Computed values

With GAM, we obtain for Zr3Ni4As2Sb2 in I-42m a volume of 19.1 Å^3/atom.

Calculations on Ba2ZrS2Te2 in I4/mmm with HSE06 hybrid DFT yield a volume of 31.6 Å^3/atom.

With r2SCAN meta-GGA, we obtain for Ti8PbSi3N4 in R-3m a volume of 13.2 Å^3/atom.

Calculations on ZnCd3Ga2N2O4 in P1 with DFT (PBEsol) yield a volume of 13.6 Å^3/atom.